Computed values

crystal	symmetry	case	functional	remark	electron effective mass [m_e]
Ga$_{2}$AlP$_{2}$As	Imm2	-	DFT-LDA	doubtful	0.35
Ca2ZrTiO6	P4/mmm	-	GGA-PBE	doubtful	0.69
Zr$_{2}$PbBaO$_{6}$	Pmm2	-	vdW-DF	doubtful	0.68
In$_{2}$SeS	-	atomically thin sheet	r²SCAN	-	0.23
H$_{4}$MgCdO$_{4}$	-	atomically thin sheet, +4% in-plane biaxial strain	GGA-PBE	-	0.48
barium germanate (BaGeO$_{3}$)	Amm2	-	TASK	-	0.29
GeSi2O6	C2	-	MS2	-	0.53
α-cristobalite-like carbon dioxide	-	-	rev-vdW-DF2	-	1.00
Zn$_{6}$S$_{5}$Te	Cm	-2% strain applied along the [100] axis	GGA-PBE	-	0.15
Na2Zn2O3	P21/c	-3.6% biaxial strain in the (100) plane	mBJ	-	0.43
Ge$_{3}$Sn$_{3}$N$_{8}$	P-6	-	GGA-PBE	-	0.17
AlScLa$_{2}$O$_{6}$	P-6m2	-	AM05	-	1.02
Ga$_{3}$InO$_{6}$	Cm	-	PBE+D3(BJ)	-	0.20
cadmium metagermanate (CdGeO$_{3}$)	R-3c	(0001) in-plane biaxial strain of +2%, no out-of-plane cell relaxation	GGA-PBEsol	-	0.15
PZT 50/50 (Pb$_{2}$ZrTiO$_{6}$)	P4/mmm	under 4.5 GPa	LAK	doubtful	0.83
SnHf$_{2}$O$_{6}$	Immm	-	GGA-PBEsol	doubtful	0.66